Calculated properties

Al1 Hg2 I4 In1 in P1 ((001) in-plane biaxial strain of +0.75%) was studied in GGA-PBEsol (remark: without LO-TO splitting), where its maximum zone-center phonon frequency (no LO-TO splitting) equals 333 cm⁻¹.